Simulation summary

hybrid DFT (HSE06) gives a substitutional Sc impurity at the Hf site neighboring a substitutional Y impurity at the Hf site in monoclinic hafnia (remark: the host may rearrange around Sc_Hf–Y_Hf(+2); the host may rearrange around Sc_Hf(+1); the host may rearrange around Y_Hf(+1)) a binding energy (positive if they attract) (Sc_Hf(+1) + Y_Hf(+1) → Sc_Hf–Y_Hf(+2)) of 1.17 eV.